DFT results

CeCl2F (C2/c) was studied in r2SCAN+U, where its theoretical energy band gap equals 2.01 eV. Within r2SCAN, CrMgB4 (I-4m2) is found to have a formation energy from the elements of -0.23 eV atom⁻¹.